{"compound": "WMoGe4", "space_group": "Cmmm", "method": "GGA-PBEsol", "average volume per atom [Å³ per atom]": 14.9}
{"compound": "Se₂O", "space_group": "No. 5", "method": "HSE06+D3", "density [g/cc]": 4.357, "average nearest-neighbor distance [Å]": 1.843, "lattice parameter a [Å]": 6.951, "unit cell dimension b [Å]": 4.467, "c [Å]": 4.270, "β (conventional cell) [°]": 89.63}
{"compound": "Zn₄SnSiO₈", "space_group": "No. 82", "method": "r²SCAN", "remark": "doubtful: the cell and its end members may not have kept one structure", "formation energy referenced to the I-42d phases of Zn₂SiO₄ and Zn₂SnO₄ [meV/atom]": 33.27}
{"compound": "InGa₃AsSb₃", "space_group": "No. 8", "system": "at 1.5 GPa", "method": "r²SCAN", "frequency of the lowest Γ-point optical mode (negative values denote imaginary frequencies) [1/cm]": 41.36}